First-principles data

r2SCAN run on NiAs-type AlAs (space group P63/mmc) finished: lattice parameter a = 3.761 angstrom, unit-cell edge length c = 5.901 angstrom, density = 4.681 g/cm3, average nearest-neighbor distance ⟨dNN⟩ = 2.625 angstrom, shortest As–X distance (X in the first shell) = 2.625 angstrom, first-shell As bond distance (max.) = 2.625 angstrom [experiment: AlAs (phase not stated): density 3760 kg/m³ (4 K)]